amorphous ternary oxide containing indium and gallium in a mole ratio of 1 to 5, O atom (bonded to 1 In and 2 Ga; 3.31 Å from the defect) at an O vacancy with one H 2.8 Å away (charge -1; as H on metal; the missing O was bonded to 3 Ga; the metals nearest to the vacant site are Ga at 1.5 Å, Ga at 1.7 Å, Ga at 2.2 Å, Ga at 3.2 Å and Ga at 3.3 Å) / HSE06 on r2SCAN geometries (remark: such values missed their lab check; a learned potential made the glass; metals trap two of the electrons, and in HSE06 such forms are almost never as stable as charge +1) / quadrupole coupling C_Q of ¹⁷O 6.84 MHz
zb-ZnO:Na,B with Na on 4.17% and B on 4.17% of cation sites, cell and ions relaxed to zero stress, single Zn₄₄Na₂B₂O₄₈ SQS cell / DFT-LDA (remark: not checked against measurements) / energy relative to the wurtzite phase 19.2 meV per formula unit
pristine Si(100) in the p(2×2) asymmetric-dimer structure, one impact of a neutral 25 eV Kr atom, 0° off normal, aimed 0.1 Å from the uppermost Si, initial line of flight 0.10 Å from top Si and 1.82 Å from Si at depth 1.4 Å, T_sub = 0 K, depth w.r.t. the uppermost host atom (+ below, − above) / r2SCAN molecular dynamics (remark: one trajectory, not a mean) / gain in potential energy (at 610.3 fs) 8.34 eV
HfZrO₄ (hafnium zirconate) in No. 7, magnesium–hydrogen complex (Mg_Hf–Hᵢ), N↑ − N↓ equivalent to 1 μB at q = -2 and 0 μB at q = -3 / DFT (r2SCAN) (remark: one charge is never the lowest (negative U); the pair isn't bound at some charges) / mass-weighted displacement ΔQ between the charge states (-2/-3) 5.47 amu^½ Å / largest displacement of an atom between the charge states (-2/-3) 0.76 Å
pseudomorphic Al0.25Ga0.75N on GaN(0001), Ga atom (bonded to 3 N at 1.88 Å and 1 H at 1.93 Å; bonded to the added H; 1.7 Å into the GaN from the interface at the Ga face (0001) of GaN) at interstitial H (charge +1; 0.2 Å into the Al0.25Ga0.75N from the interface at the Ga face (0001) of GaN) in a stack / PBEsol ΔSCF on HSE06 geometries (remark: atoms' shifts narrowly missed their lab check; one small model of the interface; the alloy is an ordered stand-in) / core-level Ga 2p binding-energy shift (relative to the mean line inside the GaN without the defect) 1.09 eV / initial-state part of the Ga 2p shift (relative to the mean line inside the GaN without the defect) 1.23 eV / final-state (screening) part of the Ga 2p shift (relative to the mean line inside the GaN without the defect) -0.14 eV
amorphous indium gallium zinc oxide with an atomic ratio of In:Ga:Zn = 1:2:1, O atom (neighbours Ga at 1.85 Å (which has 4 O), Ga at 1.86 Å (4 O), Zn at 2.00 Å (4 O); 3.36 Å from the defect) at an O vacancy (charge +2; the missing O was bonded to 2 Ga and 1 Zn; nearest metals Zn at 2.1 Å, Ga at 2.3 Å, Ga at 2.9 Å, Ga at 3.0 Å and Zn at 3.7 Å), 1 eV smearing, energy calibration from the experimental ZnO peak position / r2SCAN with half a core hole (remark: such values missed their lab check; a learned potential made the glass) / onset of the O K-edge absorption (where the cross-section reaches 0.25 Mb) 532.45 eV / centroid of the O K-edge absorption (over 528 to 548 eV) 539.10 eV / peak energy of the O K-edge absorption (1st of 3 peaks) 535.8 eV / peak energy of the O K-edge absorption (2nd of 3 peaks) 539.2 eV / peak energy of the O K-edge absorption (3rd of 3 peaks) 543.5 eV
pristine (1̄11) facet of m-ZrO₂, I atom (bonded to Zr of the surface; accepting an H bond from O) of reacted HI (split into I (on Zr) and H (on O)), coverage 0.75 × 10¹⁴ cm⁻² / HSE06 ΔSCF on r2SCAN+rVV10 geometries (remark: its lab check passed, but had no case like this; other products may be lower) / core-level I 3d5/2 binding energy (from the vacuum level of the adsorbate-free surface, calibrated to one measured line) 624.04 eV
amorphous indium gallium zinc oxide with an atomic ratio of In:Ga:Zn = 1:4:1, In atom (with a share of the trapped electrons; neighbours O at 2.25, 2.30, 2.31, 2.40 and 2.64 Å; nearest metal Zn at 3.27 Å; 2.5 Å from the defect) at an O vacancy holding one H (charge -1; as H on metal; the missing O was bonded to 1 In, 1 Ga and 1 Zn; nearest metals Zn at 2.2 Å, Ga at 2.2 Å, In at 2.5 Å, Ga at 2.8 Å and Zn at 3.1 Å) / HSE06 on r2SCAN geometries (remark: such values missed their lab check, which had only other elements; a learned potential made the glass; it may ionize in a larger cell; metals trap two of the electrons, and in HSE06 such forms are almost never as stable as charge +1) / quadrupole coupling C_Q of ¹¹⁵In 176 MHz / field-gradient asymmetry η 0.41
PtCl₂(CO)₂ adsorbed on Si-terminated PtSi(011) (axes b < a < c) carrying 5.7 preadsorbed Cl per nm², 1.58 nm² surface supercell / r2SCAN+rVV10//rev-vdW-DF2 (remark: the same calculation in rev-vdW-DF2 missed its lab check on clean surfaces; a pose with a barely broken bond is lower; an adsorbed state may be short-lived; it may split as it lands; the clean surface was searched harder than the layer; it binds differently on the clean surface) / change in adsorption energy from the clean surface (positive if weaker) 1.55 eV
β-gallium sesquioxide, aluminum–zinc complex (Al_Ga–Zn_Ga), charge 0, spin 1/2, on the Ga site with 4 O at a mean 1.84 Å and the Ga site with 6 O at a mean 2.00 Å, about C1 symmetry, nucleus: Al with 6 O at 1.87 to 1.99 Å, part of the defect, 1.96 Å from the atom with the most spin / hybrid DFT (HSE06) (remark: the isotropic part lacks core polarization) / principal ²⁷Al hyperfine value (smallest in size) -14.7 MHz / principal ²⁷Al hyperfine value (middle in size) -17.7 MHz / principal ²⁷Al hyperfine value (largest in size) -17.8 MHz
hydrolytic cleavage of the Si-O linkage of Si(CH₂NH₂)(OH)₂-OSiH₃ by water, assisted by H₃PO₄(aq) (cluster model, low-k film or silane monolayer), plus 3 explicit H2O, etchant conc. 1 M, proceeding associatively / PBE0-D3(BJ)/SMD//B3LYP-D4 (remark: this method missed its lab check) / Gibbs energy of the product complex relative to the separated reactants (25 °C) -20.7 kJ/mol
SiCl₄(ads) → SiCl₃(ads) + Cl(ads) on the Rh(100) surface / r2SCAN+rVV10//rev-vdW-DF2 (remark: the same calculation in rev-vdW-DF2 missed its lab check; the saddle is mainly another motion than the bond's breaking; further bonds break past the saddle) / activation barrier from the adsorbed reactant 0.06 eV / energy of the transition state relative to the gas-phase reactant -0.80 eV
ScAl in Pm-3m, Ir on Al's site / optB86b-vdW on r2SCAN geometries (remark: not checked against measurements) / solution energy (against bulk Ir and bulk Al) -1.16 eV
SiH₃SiH₂SiH₂* on Ni/Si-terminated NiSi(111) precovered with 7.8 Ni*/nm², 1.16 nm² surface supercell / RPBE//rev-vdW-DF2 (remark: the same calculation in rev-vdW-DF2 missed its lab check on clean surfaces; an adsorbate has partly split; an adsorbed state may be short-lived) / formation energy (against SiH4(g) and H2(g)) -2.44 eV / change in adsorption energy from the clean surface (positive if weaker) -2.32 eV
a Si vacancy with added 2 H near the interface of SiO2 on the polar faces of 4H-SiC, 0.7 Å into the 4H-SiC from interface 1, the Si face, (0001), of 4H-SiC against SiO2 / hybrid DFT (HSE06) (remark: one site in one model; one charge is only metastable; the passivant doesn't stay bonded at the defect; the defect moves or rebonds away from this site; includes a wider rearrangement of the stack; its depth differs with its charge; a broken-symmetry spin state; this method missed its lab check) / transition level above valence band of 4H-SiC (+2/0) -0.45 eV
Ru in Fm-3m, under a constant hydrostatic pressure of 8 GPa, in shear on (111) along [11-2], other stresses relaxed, stress and strain counted from the hydrostatic state / RPBE (remark: not checked against measurements; in r2SCAN an instability sets in before the peak) / ideal shear strength (first peak of the true stress) 23.0 GPa / engineering shear strain at the peak stress 21 %
clean Pd(111), O atom (in C5O5W; bonded to C; O-C 1.16 Å; one of 4 alike) of reacted W(CO)6 (split into C5O5W (on Pd) and CO (on Pd)), coverage 0.95 × 10¹⁴ cm⁻² / PBEsol ΔSCF on r2SCAN+rVV10 geometries (remark: its lab check passed, but had no case like this; other products may be lower) / core-level O 1s binding energy (from the Fermi level, calibrated to one measured line) 531.25 eV
Mo atom dissolved interstitially in amorphous ZrO₂, total charge +3, EF halfway between the band edges, sample mean over cells with the metal at each cell's lowest-energy site / r2SCAN+rVV10 on r2SCAN geometries (remark: not checked against measurements; a learned potential made the glass) / solution energy (against bulk Mo) -0.54 eV / solution energy (against a free Mo atom) -6.53 eV
amorphous ternary oxide containing indium and gallium in a mole ratio of 2 to 1, Ga atom (neighbours O at 1.90, 1.91, 1.97 and 2.02 Å; H at 1.72 Å; nearest metal Ga at 3.11 Å; 1.72 Å from the defect) at an O vacancy with one H 4.4 Å away (charge +1; as H on metal; the missing O was bonded to 1 In and 2 Ga; the metals nearest to the vacant site are Ga at 2.1 Å, Ga at 2.5 Å, In at 2.7 Å, In at 3.1 Å and Ga at 3.2 Å) / HSE06 on r2SCAN geometries (remark: such values missed their lab check; a learned potential made the glass) / quadrupole coupling C_Q of ⁷¹Ga 13.8 MHz / field-gradient asymmetry η 0.20
bare Si0.5Ge0.5(100), with buckled dimers (p(2×2)), N atom (in C6H18N3Sn; bonded to 2 C and Sn, and to Si of the surface) of reacted Sn(NMe2)4 (split into C6H18N3Sn (on Ge and Si) and C2H6N (on Si)), coverage 0.82 per nm² / HSE06 ΔSCF on r2SCAN+rVV10 geometries (remark: its lab check passed, but had no case like this; one random arrangement of the alloy; other products may be lower) / core-level N 1s binding energy (from the vacuum level of the adsorbate-free surface, calibrated to one measured line) 404.29 eV
amorphous indium gallium zinc oxide with an atomic ratio of In:Ga:Zn = 2:1:1, O atom (bonded to 4 In; 2.72 Å from the defect) at interstitial H (charge +1; as a hydroxyl; nearest metals In at 2.5 Å, In at 2.5 Å, Ga at 2.5 Å, Ga at 2.5 Å and In at 2.9 Å) / DFT (r2SCAN) (remark: not checked against measurements; a learned potential made the glass; without the cell's charged background, about 0.2 eV higher per unit of positive charge; with the core hole its sign may differ) / initial-state O 1s binding-energy shift (relative to its element's mean in the defect-free film) -0.09 eV / initial-state O 1s binding-energy shift (relative to the same atom without the defect) 0.06 eV
tantalum at the coincidence-lattice interface between Ru(0001) and the N-terminated (0001) face of WC-type TaN, one solute per 1.01 nm² of interface, lattice-matched at 16:13 surface cells with a 13.9° twist, mismatch strain of 2.2% and 2.2% taken up by TaN / DFT (PBEsol) (remark: the same calculation in r2SCAN missed its lab check; an idealized interface, with no sites tried inside the TaN; the fracture surfaces are metastable) / Rice-Wang change in the work of separation per solute atom (negative if embrittling) (solute on the TaN fracture surface) 0.40 eV
pristine GaAs(110), etch step *Ga + *AsH2 + HF(g) → *Ga-F + AsH3(g) (HF turning AsH2 into AsH3; once the site has reacted with 2 HF), 1.35 nm² supercell / HSE06-D3(BJ)//r2SCAN+rVV10 (remark: its k-points omit Γ, so the gap may be too wide) / theoretical gap of the thin slab with its surface states (before the step) 2.08 eV / highest occupied level of the slab (before the step, relative to vacuum) -6.09 eV / lowest unoccupied level of the slab (before the step, relative to vacuum) -4.00 eV / theoretical gap of the thin slab with its surface states (at the transition state) 2.11 eV / theoretical gap of the thin slab with its surface states (after the step, with any gaseous product gone) 2.07 eV / highest occupied level of the slab (after the step, with any gaseous product gone, relative to vacuum) -6.18 eV
Bi₃SbTe₆ in No. 166, nitrogen replacing tellurium (N_Te), at the 6c lattice site of an ordered alloy, surrounded by 3 bismuth atoms averaging 3.07 Å from the site / r2SCAN+rVV10 with HSE06 band edges (remark: a lower state may be missing; this method missed its lab check) / highest stable charge 0.00 e / lowest stable charge -1 e